First-principles data

Q: What does harmonic transition-state theory on r²SCAN+rVV10//rev-vdW-DF2 give for BH2OC(CH3)(CHC(CH3)(O))(a) → BHOC(CH3)(CHC(CH3)(O))(a) + H(a) on molybdenum(110) (remark: the same calculation in rev-vdW-DF2 missed its lab check on barriers)?
A: The log10 of the forward rate coefficient in s⁻¹ at 200 °C is 10.7, the log10 of the forward rate coefficient in s⁻¹ at 300 °C is 11.3, the log10 of the forward rate coefficient in s⁻¹ at 400 °C is 11.8, the lg(k_rev/s⁻¹) at 300 °C, site-normalised, unit coverages is 9.1 and the common logarithm of the reaction probability per molecule striking the surface from the gas at 300 °C is 0.0.

Task: estimate the harmonic transition-state theory on optB88-vdW//rev-vdW-DF2 result for the reaction CFO* → CO* + F* on Rh(211) (remark: the same calculation in rev-vdW-DF2 missed its lab check on barriers; the saddle is mainly another motion than the bond's breaking).
Answer: log10 of the forward rate coefficient in s⁻¹ at 200 °C 9.4, log10 of the forward rate coefficient in s⁻¹ at 300 °C 10.1, log10 of the forward rate coefficient in s⁻¹ at 400 °C 10.5 and lg(k_rev/s⁻¹) at 300 °C, site-normalised, unit coverages -1.3

Q: What does harmonic transition-state theory on RPBE//rev-vdW-DF2 give for hfac* + H2O* → Hhfac* + OH* on Ru(0001) (Hhfac: hexafluoroacetylacetone (enol), hfac: hexafluoroacetylacetonate) (remark: a lower minimum lies just before the saddle)?
A: The log10 of the forward rate constant in site⁻¹ s⁻¹ at 200 °C and unit coverages is 9.5, the log10 of the forward rate constant in site⁻¹ s⁻¹ at 300 °C and unit coverages is 9.8 and the log10 of the forward rate constant in site⁻¹ s⁻¹ at 400 °C and unit coverages is 10.0.

Task: estimate the harmonic transition-state theory on RPBE//rev-vdW-DF2 result for the reaction Ir(acac)(CO)2* + H* → Ir(CO)2* + Hacac* on Ir(111) (Hacac: acetylacetone (enol), acac: acetylacetonate) (remark: the saddle is only one stage's, and another may be higher; DFT didn't follow the whole path; the saddle is mainly another motion than the bond's breaking).
Answer: log10 of the forward rate constant in site⁻¹ s⁻¹ at 200 °C and unit coverages -7.5, log10 of the forward rate constant in site⁻¹ s⁻¹ at 300 °C and unit coverages -4.0, log10 of the forward rate constant in site⁻¹ s⁻¹ at 400 °C and unit coverages -1.5 and lg(k_rev/s⁻¹) at 300 °C, site-normalised, unit coverages 2.5